Ba8Sn3Sb4O24 [Cmmm]
functional: r²SCAN
net magnetic moment: 0.00 μB per atom

hafnium cobalt phosphide HfCoP [Pnma]
functional: r²SCAN
net magnetic moment: 0.00 μB per atom

La-Sc-Au-Bi compound La4ScAu2Bi [I4/mcm]
functional: r2SCAN+rVV10
remark: the magnetic order is undecided
net magnetic moment: 0.12 μB per atom

Mg-Ru-Al compound Mg2RuAl [P4mm]
functional: r²SCAN
net magnetic moment: 0.00 μB per atom

Cs2RbSc9Hf6N18 [P-31m]
functional: r²SCAN
net magnetic moment: 0.00 μB per atom

CaLaCoNiAl4 [P21/m]
functional: r²SCAN
net magnetic moment: 0.00 μB per atom

cobalt platinum oxide CoPtO2 [R-3m]
functional: r2SCAN+U
net magnetic moment: 0.00 μB per atom

Pr-Ni-Zn compound Pr2NiZn [P21/m]
functional: r²SCAN
remark: 4f moments left out
net magnetic moment: 0.00 μB per atom

BiSbO4 [P-1]
functional: r²SCAN
net magnetic moment: 0.00 μB per atom

Be2GeO4 [I-42d]
functional: HSE06
net magnetic moment: 0.00 μB per atom

ThB2O5 [Pnc2]
functional: HSE06
net magnetic moment: 0.00 μB per atom

Be9C3N2 [Pnnm]
functional: r²SCAN
net magnetic moment: 0.00 μB per atom

Ga4O5F2 [C2/m]
functional: r2SCAN+rVV10
net magnetic moment: 0.00 μB per atom

aluminum titanium oxide AlTi15O32 [I-4m2]
functional: r²SCAN
remark: the magnetic order is undecided
net magnetic moment: 0.02 μB per atom

zinc platinum oxide Zn26PtO27 [I4/mmm]
functional: r2SCANh
net magnetic moment: 0.00 μB per atom

aluminum titanium oxide AlTiO3 [P-1]
functional: r²SCAN
net magnetic moment: 0.00 μB per atom

La4O5Se [P-3m1]
functional: r²SCAN
net magnetic moment: 0.00 μB per atom

orthorhombic perovskite BiInO3 [Pna21]
functional: HSE06
net magnetic moment: 0.00 μB per atom

YCd2AsSe2 [R3m]
functional: r2SCAN+rVV10
net magnetic moment: 0.00 μB per atom

hafnium zirconium carbide Hf2Zr2C3 [C2/m]
functional: r²SCAN
net magnetic moment: 0.00 μB per atom

thallium niobium oxide TlNb13O33 [Pmmm]
functional: r²SCAN
net magnetic moment: 0.00 μB per atom

Ag2In8As7Te3 [C2]
functional: r²SCAN
net magnetic moment: 0.00 μB per atom

sodium scandium indium sulfide Na2ScInS4 [R-3m]
functional: r2SCAN+rVV10
net magnetic moment: 0.00 μB per atom

Na3ReO4(O2) [I4/mcm]
functional: r²SCAN
net magnetic moment: 0.00 μB per atom